crystal & symmetry & theory & Y 4d PDOS per atom integrated over occupied states & barycentre of the filled part of the Y 4d band referenced to the Fermi energy [eV] & Te 5s PDOS per atom integrated over occupied states & barycentre of the filled part of the Te 5s band referenced to the Fermi energy [eV] & Te 5p PDOS per atom integrated over occupied states & barycentre of the filled part of the Te 5p band referenced to the Fermi energy [eV] \\
\hline
Y6Mg23Te & Fm-3m & r2SCAN & 2.6 & -1.38 & 1.6 & -12.49 & 4.5 & -4.27 \\